{"formula": "TiCl4 adsorbed on a freestanding MoS2 monolayer with one S vacancy per 16 top-layer S sites", "case": "non-dissociative adsorption, θ = 0.72 nm⁻²", "xc": "r²SCAN+rVV10", "remark": "not checked against measurements", "adsorption energy (negative if bound) [eV]": -0.48}